Calculated properties

compound; case; functional; remark; Ga 1s binding energy shift in the initial-state approximation, relative to the Ga mean in the pristine film [eV]; initial-state contribution to the Ga 1s binding energy shift, referenced to the same atom with no defect present [eV]
low-density a-InGaZnO₄ (ρ = 5.53 g/cm³); "Ga atom (bonded to 4 O; 3.94 Å from the defect) at interstitial H (charge -1; as H on metal; nearest metals Zn at 1.6 Å, Zn at 1.7 Å, Zn at 2.9 Å, Zn at 3.1 Å and In at 3.3 Å)"; DFT (r2SCAN); "not checked against measurements; a learned potential made the glass; usually not the lowest form at this charge; without the cell's charged background, about 0.2 eV higher per unit of positive charge; with the core hole its sign may differ"; 0.52; -0.01
amorphous GaZnO_x (Ga/Zn = 1/2); "Ga atom (bonded to 4 O; 3.10 Å from the defect) at interstitial H (charge -1; as a hydroxyl; nearest metals Ga at 2.4 Å, Zn at 2.5 Å, Zn at 2.5 Å, Zn at 2.6 Å and Zn at 3.0 Å)"; DFT (r2SCAN); "not checked against measurements; a learned potential made the glass; it may ionize in a larger cell; metals trap two of the electrons, and in HSE06 such forms are almost never as stable as charge +1; without the cell's charged background, about 0.2 eV higher per unit of positive charge; with the core hole its sign may differ"; 0.02; -0.01
non-crystalline Ga₂O₃; "Ga atom (bonded to 4 O; 3.77 Å from the defect) at an O vacancy holding one H (charge +1; as H on metal; the missing O was bonded to 3 Ga; nearest metals Ga at 1.7 Å, Ga at 1.9 Å, Ga at 2.5 Å, Ga at 3.1 Å and Ga at 3.5 Å)"; DFT (r2SCAN); "not checked against measurements; a learned potential made the glass; without the cell's charged background, about 0.2 eV higher per unit of positive charge; with the core hole its sign may differ"; 0.42; 0.09
amorphous InGaO_x (In/Ga = 1/5); "Ga atom (bonded to 4 O; 3.62 Å from the defect) at an O vacancy holding one H (charge -1; as H on metal; the missing O was bonded to 1 In and 2 Ga; nearest metals Ga at 1.9 Å, In at 2.0 Å, Ga at 2.4 Å, Ga at 3.4 Å and Ga at 3.6 Å)"; DFT (r2SCAN); "not checked against measurements; a learned potential made the glass; metals trap two of the electrons, and in HSE06 such forms are almost never as stable as charge +1; without the cell's charged background, about 0.2 eV higher per unit of positive charge; with the core hole its sign may differ"; 0.14; -0.07
amorphous InGaO_x (In/Ga = 1/2); "Ga atom (bonded to 5 O; 3.60 Å from the defect) at an O vacancy holding two H (charge +2; as one H on metal and a hydroxyl; the missing O was bonded to 4 Ga; nearest metals Ga at 1.8 Å, Ga at 2.0 Å, Ga at 2.2 Å, Ga at 2.2 Å and Ga at 3.3 Å)"; DFT (r2SCAN); "not checked against measurements; a learned potential made the glass; without the cell's charged background, about 0.2 eV higher per unit of positive charge; with the core hole its sign may differ"; 0.31; 0.29
amorphous In-Ga-Zn-O (In:Ga:Zn = 2:2:1); "Ga atom (bonded to 5 O; to 4 O without the defect; 2.37 Å from the defect) at interstitial H (charge +1; as a hydroxyl; nearest metals Ga at 2.4 Å, In at 2.6 Å, In at 2.7 Å, In at 3.0 Å and Ga at 3.3 Å)"; DFT (r2SCAN); "not checked against measurements; a learned potential made the glass; includes a lasting rearrangement of the glass; without the cell's charged background, about 0.2 eV higher per unit of positive charge; with the core hole its sign may differ"; 0.43; 0.23
amorphous In-Ga-Zn oxide (In:Ga:Zn = 1:2:1); "Ga atom (bonded to 4 O; 3.02 Å from the defect) at an O vacancy (charge +2; the missing O was bonded to 2 Ga and 1 Zn; nearest metals Zn at 2.2 Å, Ga at 2.3 Å, Ga at 2.3 Å, Ga at 3.0 Å and Ga at 3.2 Å)"; DFT (r2SCAN); "not checked against measurements; a learned potential made the glass; without the cell's charged background, about 0.2 eV higher per unit of positive charge; with the core hole its sign may differ"; -0.03; 0.15
amorphous GaZnO_x (Ga/Zn = 2/1); "Ga atom (bonded to 4 O; 3.14 Å from the defect) at an O vacancy holding one H (charge -1; as H on metal; the missing O was bonded to 2 Ga and 1 Zn; nearest metals Ga at 1.3 Å, Ga at 2.0 Å, Zn at 2.1 Å, Ga at 3.1 Å and Ga at 3.3 Å)"; DFT (r2SCAN); "not checked against measurements; a learned potential made the glass; metals trap two of the electrons, and in HSE06 such forms are almost never as stable as charge +1; without the cell's charged background, about 0.2 eV higher per unit of positive charge; with the core hole its sign may differ"; 0.45; 0.08
amorphous In-Ga-Zn-O (In:Ga:Zn = 1:1:2); "Ga atom (bonded to 4 O; 3.94 Å from the defect) at an O vacancy holding one H (charge +1; as H on metal; the missing O was bonded to 1 In and 2 Zn; nearest metals Zn at 1.8 Å, Zn at 1.9 Å, In at 2.8 Å, Zn at 2.8 Å and Zn at 3.3 Å)"; DFT (r2SCAN); "not checked against measurements; a learned potential made the glass; without the cell's charged background, about 0.2 eV higher per unit of positive charge; with the core hole its sign may differ"; -0.09; -0.02
amorphous InGaO_x (In/Ga = 2/1); "Ga atom (bonded to 5 O; 3.05 Å from the defect) at interstitial H (charge -1; as a hydroxyl; nearest metals In at 2.4 Å, In at 2.6 Å, In at 2.7 Å, In at 2.8 Å and Ga at 3.1 Å)"; DFT (r2SCAN); "not checked against measurements; a learned potential made the glass; metals trap two of the electrons, and in HSE06 such forms are almost never as stable as charge +1; without the cell's charged background, about 0.2 eV higher per unit of positive charge; with the core hole its sign may differ"; -0.10; 0.24